Simulation summary

DFT-PBEsol run on Sc2CO [P-6m2], (11-20) surface, 7.5 Å film finished: conduction band minimum below the vacuum level = 2.67 eV
DFT-PBE run on ThCr2Si2-type Pd2BaAs2, (100) face, 8.9 Å slab (remark: doubtful: it includes the strain energy of another functional's geometry) finished: surface formation energy = 0.68 J/m2
MACE-MPA-0+D3(BJ) (machine-learned potential) run on rocksalt ZnO, (110) face, 7.7 Å slab finished: surface formation energy = 1.88 J/m2
PBE+D3 run on trigonal ordered SnSi1.5Ge0.5C2 [P3m1, No. 156] finished: D(E) averaged from about 0.4 eV below to about 0.4 eV above EF = 0.098 states/eV per atom
PBE+D3(BJ) run on monoclinic GaCuI4 [C2/m, No. 12], two-dimensional structure, layer count 1 finished: E_vac − EF = 4.96 eV
SevenNet-0 (machine-learned potential) run on cubic InY3P4 [Pm-3m, No. 221] finished: E_form = -1.25 eV per atom
DFT-PBEsol run on orthorhombic CrTiO4 [Pmn21, No. 31], (100) face, 4.4 Å slab finished: ionization energy = 5.15 eV
DFT-PBEsol run on B33 NiZr, (001) face, 4.0 Å slab finished: D(E) averaged from about 0.2 eV below to about 0.2 eV above EF = 1.055 states/eV per atom
DFT (LDA) run on SnPtS2Se2 [P2/m], sheet, 1 layer finished: conduction band minimum below the vacuum level = 5.02 eV
DFT-PBEsol run on rhombohedral Fe2O3 [R-3c, No. 167], (0001) face, 6.6 Å slab (remark: doubtful) finished: max. atomic spin moment ms = 2.962 Bohr magnetons
DFT-PBEsol run on rhombohedral ordered HgS0.5Te0.5 [R3m, No. 160], I substituting for Te, 1 out of 7 finished: D(E) averaged from about 0.4 eV below to about 0.4 eV above EF = 0.099 states/eV per atom
DFT-r2SCAN run on monoclinic In2AuSb2 [P2/c, No. 13], (001) face, 5.7 Å slab finished: E_vac − EF = 3.95 eV